Calculated properties

Formula & Symmetry & System & Theory & Result & experimental value \\
\hline
Cr$_3$CN & Cmcm & - & DFT (r2SCAN) & largest site-resolved magnetic moment 1.59 μ_B; saturation magnetisation μ_0M_s 0.00 T; unsigned degree of spin polarisation at E$_F$ 0.0 % & - \\
VOF & Pca2$_1$ & - & r²SCAN+U fit to orders, mean field & T$_C$^MFA (total-energy mapping) 345 K & - \\
PrNiTeO$_6$ & P-31c & - & DFT (r2SCAN) & density 6.02 g/cc; energy above the lowest-energy combination of other phases -24 meV/atom & - \\
U2CP & P63/mmc & - & DFT (r2SCAN) & net magnetic moment μ 0.00 Bohr magnetons per atom & - \\
PbHgF$_4$ & P4/mmm & - & DFT (r2SCAN) & shear modulus G 11 GPa; modulus of elasticity in tension 33 GPa & - \\
KBiFe2O5 & P4/mmm & - & hybrid DFT (HSE06) & theoretical minimum direct band gap 3.26 eV & KBiFe2O5 (orthorhombic, brownmillerite family, Pna21): band gap = 1.59 eV (direct) \\
TiCl$_2$ & P-3m1 & - & r²SCAN+U & E$_{form}$ -1.87 eV atom⁻¹ & formation enthalpy = -504 kJ/mol (298 K) \\
CaLaPBr2 & P21/m & no spin & r²SCAN+rVV10 & density 4.03 g/cc; cohesive energy (E$_{coh}$) 4.63 eV atom⁻¹ & - \\
K$_2$Cu$_3$CoS$_4$ & C222 & - & DFT (r2SCAN) & volume per atom 19.2 Å³/atom & - \\
Ca$_2$CuZn$_2$SbAs$_2$ & P6$_3$/mmc & - & hybrid DFT (HSE06) & density 5.08 g/cc; energy above the lowest-energy combination of other phases 29 meV/atom & - \\
Cd$_2$P$_3$I & C2/c & - & r²SCAN+rVV10 & density 5.17 g/cc; energy above the lowest-energy combination of other phases -15 meV/atom; cohesive energy (E$_{coh}$) 2.78 eV atom⁻¹ & - \\
CsVCl6 & R-3m & - & r²SCAN+rVV10 & E$_{form}$ -1.58 eV atom⁻¹ & - \\
Mg$_2$CuGa$_3$ & P6$_3$/mmc & - & DFT (r2SCAN) & E$_{form}$ -0.14 eV atom⁻¹ & - \\
MnOF & I41/a & - & DFT (r2SCAN) & net magnetic moment μ 0.00 Bohr magnetons per atom & - \\
YPtP & P63/mmc & - & hybrid DFT (HSE06) & density 9.26 g/cc; energy above the lowest-energy combination of other phases 12 meV/atom & - \\
Hg$_2$HfF$_8$ & I-42m & - & HSE06, on r²SCAN's cells & linear pressure coefficient of E$_g$ from HSE06 20 meV per GPa; HSE06 band gap volume deformation potential -2.00 eV & - \\